DFT results

compound, symmetry, system, theory, result
ordered MoSSe0.5Te0.5, No. 156, -, SCAN, average DOS within approximately ±0.2 eV of the Fermi level 0.333 states/eV per atom
Al8NP7, No. 115, at 6 GPa, PET-MAD-S 1.6 (machine-learned potential), "isotropic average of the lattice thermal conductivity tensor at 300 K 67.60 W/m·K; κL perpendicular to c at 300 K 67.55 W/m·K; κL,c(300 K) 67.68 W/m·K; isotopically pure lattice thermal conductivity κ_pure at 300 K, averaged over x, y and z 67.60 W/m·K"